DFT results

1. α-Al2O3 (R-3c), C(O)-C(O) associate: hybrid DFT (HSE06) (remark: C_O–C_O(+8) may not be converged; the host may rearrange around C_O–C_O(+8); a level of C_O–C_O may be missing) metastable trap level Et − Ev (+7/+8) 1.30 eV, metastable trap depth Ec − Et (+7/+8) 6.81 eV
2. merwinite (Ca3MgSi2O8), (001) surface, top layer O (out of CaO2), then CaO (out of CaO2), Si, SiO2, Ca, CaO3, O, Mg, Mg, O, CaO3, Ca, SiO2, Si, CaO2, CaO2 and Si: DFT (r2SCAN) energy of occupied surface states above the valence band maximum 0.15 eV, E_CBM − ESS (lowest unoccupied surface state) 1.00 eV, isotropic surface stress f (tensile positive) 1.3 N/m
3. SnIr2S5 (P2/m): r²SCAN+rVV10 monolayer electron affinity 5.15 eV, layer thickness between outermost atomic planes 11.31 Å, repeat distance per layer in the bulk 11.87 Å, shortest interlayer contact distance d_min 3.57 Å
4. RbTmO2 (R-3m), Mg(Tm) defect, in the growth that favours it most: r²SCAN with HSE06 band edges formation energy at the VBM for charge state +1 1.41 eV, formation energy at the VBM for charge state 0 1.62 eV, formation energy at the VBM for charge state -1 2.78 eV
5. Mg0.5Zn0.5GeP2 (I-42d), random substitutional alloy: DFT (r2SCAN) average first-neighbour Zn–P interatomic distance 2.39 Å, average first-neighbour Mg–P interatomic distance 2.50 Å
6. BaPtSi3 (I4mm), (001) surface, top layer Ba, then Si and, on the other side, top layer Pt, then 2 Si: DFT (r2SCAN) average surface formation energy 1.03 J/m^2, directionally averaged mean tensile surface stress f 0.6 N/m
7. zincblende MgSe, V(Se) defect: DD-RSH-CAM (remark: further charges may be stable) trap level Et − Ev (0/+2) 2.77 eV, trap depth Ec − Et (0/+2) 1.85 eV, acceptor ionization energy (-1/0) 4.55 eV, trap depth Ec − Et (-1/0) 0.08 eV
8. paratellurite (TeO2), N(O) defect, in the growth that favours it most: r²SCAN with HSE06 band edges formation energy at the VBM for charge state +3 0.01 eV, formation energy at the VBM for charge state +2 1.05 eV, formation energy at the VBM for charge state 0 3.84 eV, formation energy at the VBM for charge state -1 5.08 eV
9. SrWON2 (P1), interstitial H: hybrid DFT (HSE06) trap level Et − Ev (0/+1) 1.41 eV, donor ionization energy (0/+1) 0.00 eV
10. MgCd7Te8 (F-43m), Al(Mg) defect, in the growth that favours it most: r²SCAN+rVV10 with HSE06 band edges formation energy at the VBM for charge state +1 -0.97 eV, formation energy at the VBM for charge state 0 0.77 eV
11. Ba2PdAl (R3m): r²SCAN+rVV10 exfoliation energy (E_exf) 33.7 meV/Å², exfoliation energy E_exf 146 meV atom⁻¹, monolayer DOS at EF 0.81 per eV per atom, monolayer WF 2.59 eV, net magnetic moment of the monolayer 0.21 μB per formula unit
12. CaZrO3 (R-3), (10-14) surface, top layer O, then 2 O, from the bulk band edges: hybrid DFT (HSE06) electron affinity 1.06 eV
13. Ba2Fe2N3 (Cmce), (010) surface, top layer half a plane of N, then Ba: DFT (r2SCAN) isotropic surface stress f (tensile positive) 0.3 N/m
14. β-Ga2O3, interstitial nitrogen diffusion, singly positive, unpaired electrons: 2: DFT (r2SCAN) (remark: If the spin changes on the way, to 0 unpaired electrons, the barrier in r2SCAN could be as low as 1.16 eV, or lower if opposite spins part; If the spin changes on the way, to 0 unpaired electrons, the barrier in HSE06 could be as low as 1.17 eV, or lower if opposite spins part; In r2SCAN, in the smaller cell, this record's own spin lies at only 1.11 eV at the highest saddle of the path with 0 unpaired electrons; this method missed its lab check) energy barrier to migration along [0 1 0] 1.80 eV
15. WSb2O6 (P-1), (100) surface, top layer Sb, then O and O, from the bulk band edges: DFT (r2SCAN) electron affinity 4.15 eV
16. Sr2NF (Fd-3m), Li(Sr) defect, in the growth that favours it most: r²SCAN with HSE06 band edges (remark: further charges may be stable) formation energy for EF in the middle of the band gap 1.11 eV
17. YPt2B (P6_222), (10-10) surface, top layer Pt, then Y2B2: DFT (r2SCAN) E_vac − EF 3.38 eV
18. Y1.467Al2.533C3 (R-3m), random substitutional alloy: hybrid DFT (HSE06) (remark: The cell didn't keep the structure that is given, since its atoms moved up to 1.5 Å from their sites, so its values are those of a distorted form) calculated bandgap energy 1.26 eV
19. Ca2MgRh4Ge3 (P-4m2), (001) surface, top layer Ge, then 2 Rh: DFT (r2SCAN) E_vac − EF 4.95 eV
20. WO0.256S1.744 (R3m), random substitutional alloy: hybrid DFT (HSE06) calculated electronic band gap Eg with SOC included 1.62 eV, calculated min. direct Eg (sampled k-points) 2.46 eV, calculated bandgap bowing coefficient b -0.32 eV
21. monoclinic BaBiO3 (C2/m), (20-1) surface, top layer half a plane of Bi, then O: DFT (r2SCAN) outward relaxation of surface Bi atoms relative to the slab center -0.21 Å
22. YCoC (P4_2/mmc), (101) surface, top layer half a plane of Co, then Y: DFT (r2SCAN) γ_surf 1.86 J/m^2
23. BiMg2O2(PO4) (Pnma), V(O) defect, site 8d at 0.0 0.5 0.83, in the growth that favours it most: r²SCAN with HSE06 band edges (remark: further charges may be stable) formation energy at the VBM for charge state +2 -3.39 eV, formation energy at the VBM for charge state +1 -0.50 eV, formation energy at the VBM for charge state 0 2.14 eV
24. α-quartz SiO2, interstitial bromine diffusion, singly positive: RPA+ on r²SCAN's orbitals (remark: this method missed its lab check) energy barrier to migration along [0 0 1] 0.46 eV